According to r2SCAN meta-GGA, an extra Cu atom in amorphous MgSiO3 (charge 0, mean over cells) (remark: a learned potential made the glass) has an atoms-in-molecules charge of Cu in the pre-migration state of 0.14 e, a net spin moment at the initial site of the migration path of 1 μB, a NN distance of Cu (initial state, IS, of the migration path) of 1.96 Å and a host strain energy at the start of the migration path of 0.16 eV.
According to r2SCAN meta-GGA, an extra Cu atom in amorphous SnO2 (charge +2, mean over cells' lowest sites) (remark: a learned potential made the glass) has a q$_{Bader}$(Cu) of 1.19 e and a net magnetic moment (spin) of 1 μB.
According to r2SCAN meta-GGA, Cu migration by the vacancy mechanism in TiAlN2 (space group I41/amd) (an ordered alloy, on N's site, paired with a vacancy of N) has a q$_{Bader}$(Cu) at the transition state of -1.20 e, a transition-state copper magnetic moment of 0.0 μB, a V$_{rel}$ (saddle point) of 16.4 Å³, a d$_{min}$(Cu-N) at the TS of 1.84 Å, a d$_{min}$(Cu-Ti) at the TS of 2.23 Å and a d$_{min}$(Cu-Al) at the TS of 2.23 Å.
According to r2SCAN meta-GGA, vacancy-mediated Cu diffusion in tantalum (space group No. 229) (occupying the Ta lattice site, associated with a missing Ta atom) has a Bader charge of Cu in the lowest-energy configuration of -0.91 e, a Cu magnetic moment in the lowest-energy configuration of 0.0 μB, a defect-induced volume change upon relaxation, lowest-energy state of -13.6 Å³ and a closest Cu-Ta contact in the lowest-energy structure of 2.83 Å.